First-principles data

[HSEsol] 4H-silicon carbide, (10-10) facet, 8.0 Å film, hydrogen-capped: E_vac − E_CBM = 1.9 eV
[PBE] polar orthorhombic hafnium oxide (Pca2₁), (100) facet, 5.2 Å film: E_vac − E_CBM = 3.5 eV; vs expt.: HfO2 (phase not stated): electron affinity 2.7 eV
[LDA] iron arsenic sulfide (FeAsS) (P2₁/c), (100) facet, 10.4 Å film (remark: doubtful): E_vac − E_CBM = 5.0 eV
[PBEsol+D3(BJ)] SrSbSe2F (P4/nmm), sheet, 1 layer: E_vac − E_CBM = 5.0 eV
[PBE] BiSbTe (P3m1), (11-20) facet, 6.6 Å film: E_vac − E_CBM = 3.9 eV
[LDA] rutile tin dioxide (P4₂/mnm), (100) facet, 7.1 Å film: E_vac − E_CBM = 6.7 eV; vs expt.: SnO2 (rutile, P42/mnm): electron affinity 4.5 eV (approximate, from conduction band minimum versus vacuum)
[LDA] InAgSSe (R3m), (11-20) facet, 7.7 Å film: E_vac − E_CBM = 4.6 eV
[PBE] AlGaInSb₃ (P3m1), (11-20) facet, 6.7 Å film: E_vac − E_CBM = 4.5 eV